RPBE gives the Ti impurity in a Σ7 [-111](321) symmetric tilt boundary of FCC Cu (boundary loaded with 1.05 solute atoms per nm²) (remark: the same calculation in r2SCAN missed its lab check) a ΔE_seg of the lowest-energy segregation site vs. the most stable bulk Cu site (negative = favourable) of -0.47 eV.